crystal; method; remark; E_segr vs the same defect in bulk TiN (<0 = bound) [eV]
diffusion of the N vacancy along the Σ17 (410)[001] symmetric tilt grain boundary in rock-salt TiN; DFT (PBEsol); not checked against measurements; 0.13